First-principles data

Sr4Hf3O10 in I4/mmm, no. 139, under 5 GPa; rSCAN; CBM effective mass 0.50 m₀
Y4O3 in R-3m, no. 166, under 4 GPa; DFT (PBEsol); density of states N(E) averaged over approximately E_F ± 0.2 eV 0.432 states/eV per atom
ScSiSe3 in Cmc2_1, no. 36, cell parameters taken from ScGeSe3; DFT-LDA; density of states N(E) averaged over approximately E_F ± 0.2 eV 0.235 states/eV per atom
HfBi2Sb in Cmc2_1, no. 36; SCAN; density of states N(E) averaged over approximately E_F ± 0.2 eV 0.451 states/eV per atom
Al6VCrMn8 in I4/mmm, no. 139; DFT (PBEsol) (remark: doubtful); atomic volume 12.0 Å³ per atom
Ni9ZnGa2 in P4/mmm, no. 123; DFT (r2SCAN); density of states N(E) averaged over approximately E_F ± 0.4 eV 0.734 states/eV per atom; degree of spin polarisation around E_F -52.58 %; maximum spin magnetic moment on a single atom 0.480 μB
Ba2Al2O5 in P4/mmm, on the lattice of Ba2Sc2O5; hybrid DFT (HSE06); calculated minimum direct energy gap 2.755 eV
PtZrSnSe6 in P-31m, no. 162; rev-vdW-DF2; E − E(P312 ordering) -66.62 meV per atom
Cu2AlBS4 in C2, no. 5; hybrid DFT (HSE06); calculated band gap 3.05 eV
YTi2N3 in I4/mmm; DFT-LDA; calculated band gap 0.00 eV
Ba2WTiO6 in Fm-3m, no. 225; DFT (r2SCAN); calculated band gap 0.00 eV
RuGe2 in P4/mmm, no. 123; WC; density of states N(E) averaged over approximately E_F ± 0.2 eV 0.249 states/eV per atom; avg. Fermi velocity v_F 3.203 10⁵ m/s
Ca2CoRh3 in R-3m; DFT-LDA; density of states N(E) averaged over approximately E_F ± 0.2 eV 1.123 states/eV per atom; degree of spin polarisation around E_F -38.24 %; maximum spin magnetic moment on a single atom 1.245 μB
NiCu4Al2 in R-3m, no. 166, +2.4% [11-20] uniaxial strain; DFT (r2SCAN); length of lattice vector c 42.06 Å; calculated density 7.083 g/cc; average nearest-neighbour interatomic distance 2.495 Å; shortest Al–X distance (X in the first shell) 2.468 Å; maximum first-shell Al–neighbour separation r_max 2.712 Å; average transverse strain -0.850 %
FeNi3B4 in Pmm2, no. 25; DFT-LDA; density of states N(E) averaged over approximately E_F ± 0.2 eV 0.442 states/eV per atom; degree of spin polarisation around E_F -16.52 %; maximum spin magnetic moment on a single atom 0.753 μB
Y2ScInP4 in I-4m2, no. 119; PET-MAD-S 1.6 (machine-learned potential); second-order elastic constant C44 32.66 GPa; Hill-averaged Poisson ratio 0.274; isotropic aggregate V_P 5.761 km s⁻¹; polycrystalline shear wave velocity 3.216 km s⁻¹; Debye temperature Θ_D from the average sound velocity 382.5 K
Mo4ReS9Te in Cm, no. 8, -0.8% (001) biaxial strain; rVV10; maximum first-shell Re–neighbour separation r_max 2.429 Å; out-of-plane strain ε_⊥ for the (001) orientation 0.715 %
C6H11AuCl2S3 in P2_12_12_1, no. 19, -1% [001] uniaxial strain; HSE06+D3; calculated band gap 4.63 eV
CdPb4S4Se in R3m, no. 160; SevenNet-0 (machine-learned potential); atomic volume 26.3 Å³ per atom
In7P4As3 in R3m, R3m order with 43% unlike pairs; hybrid DFT (HSE06); calculated band gap 0.92 eV
Cd3Zn4S5Se2 in R3m, no. 160; MACE-MPA-0 (machine-learned potential); G_H 19.14 GPa; isotropic Young's modulus in the Voigt–Reuss–Hill (VRH) scheme 51.24 GPa; second-order elastic constant C11 78.37 GPa; second-order elastic constant C12 39.38 GPa; second-order elastic constant C13 34.21 GPa; second-order elastic constant C33 107.0 GPa
Pd5PbGe in P4/mmm, no. 123; HSEsol; wavenumber of the lowest-lying optical phonon at the Brillouin zone centre (negative if imaginary) 84.29 cm^-1
CSe2 in P42/mnm; rVV10; atomic volume 29.1 Å³ per atom
Ca2CoZnO2S2 in P3m1; DFT (r2SCAN); atomic volume 17.0 Å³ per atom